Simulation summary

DFT (LDA) run on trigonal Cd1 Cu1 Na1 S2 (space group P3m1), 1.5 GPa (remark: doubtful: the gap is so narrow that the bands may be crossed or inverted) finished: calculated band gap = 0.07 eV
r2SCAN+rVV10 run on SrScPt2Ga2 (space group P-3m1) finished: density of states within about 0.2 eV of the Fermi level = 0.534 states/eV per atom